Computed values

We ran transition-state theory on rev-vdW-DF2//r2SCAN+rVV10 (no better than guessing on published processes) on the initial uptake of bis(ethylbenzene)molybdenum after the inhibitor acetylacetone (enol) (100 Pa; a layer with a one-molecule gap in each cell wherever it stays) on bare W(110) vs. amorphous Si3N4, NH2 and NH densities 4.3 and 4.3 nm⁻² (at 10 Pa precursor) (remark: this method missed its lab check on sticking probabilities; first steps on ideal surfaces, not a film's selectivity; one patch of a glass that a learned potential made; the slab has a lower form; this approach missed its lab check on selectivity; uptake on Si3N4 is rough) and found that its decadic logarithm of the uptake rate ratio r(W(110))/r(Si3N4) at 150 °C is 19.3, its decadic logarithm of the uptake rate ratio r(W(110))/r(Si3N4) at 250 °C is 16.9 and its decadic logarithm of the uptake rate ratio r(W(110))/r(Si3N4) at 350 °C is 15.3.
When polar orthorhombic (Pca21) HfO2 with Sc on 6.25% of the cation sites and F on 3.12% of the anion sites (zero external stress, random alloy modelled by one Hf30Sc2O62F2 SQS) is calculated with r2SCAN+rVV10, the εr^S (static, mean) is 20.5, the static dielectric constant along the long a axis at fixed strain is 18.4, the low-frequency dielectric constant along [010], clamped cell is 21.8 and the static dielectric constant along the polar c axis at fixed strain is 21.3.
When an O atom (bonded to 2 In and 1 Zn; to 3 In and 1 Zn without the defect; 3.07 Å from the defect) at an O vacancy (charge +2; the missing O was bonded to 1 In, 1 Ga and 1 Zn; nearest metals Zn at 2.2 Å, Ga at 3.0 Å, Zn at 3.4 Å, In at 3.4 Å and Zn at 3.4 Å) in low-density a-InGaZnO4 (ρ = 5.24 g/cm³) is calculated with HSE06 on r2SCAN geometries (remark: such values missed their lab check; a learned potential made the glass; the structure isn't a minimum in HSE06; includes a lasting rearrangement of the glass), the ¹⁷O quadrupolar coupling constant C_Q is 5.37 MHz.
When gas-phase ligand exchange between HfF4 and AlH(CH3)2 to form HfHF3 and Al(CH3)2F is calculated with ωB97M-V//ωB97X-D3(BJ) (remark: not checked against measurements), the reaction enthalpy ΔHr (298 K) is 16.1 kJ/mol, the ΔG_rxn (100 °C, 1 bar) is 10.9 kJ/mol, the ΔG_rxn (200 °C, 1 bar) is 9.6 kJ/mol, the ΔG_rxn (300 °C, 1 bar) is 8.3 kJ/mol and the ΔG_rxn (400 °C, 1 bar) is 6.9 kJ/mol.